H-covered 3C-SiC(001)-2×1, reaction H* → H(g) (desorption of a radical) at a surface Si atom, 1.52 nm² cell by HSE06-D3(BJ)//r2SCAN+rVV10 (remark: not checked against measurements) → desorption energy 3.78 eV
otherwise adsorbate-free β2(2×4) GaAs(001), reaction CH3* → CH3(g) (desorption of a radical) at a surface Ga atom at the trench's edge, adjacent to a bare arsenic site, in-plane cell area 2.55 nm² by HSE06-D3(BJ)//r2SCAN+rVV10 (remark: not checked against measurements) → desorption energy 1.69 eV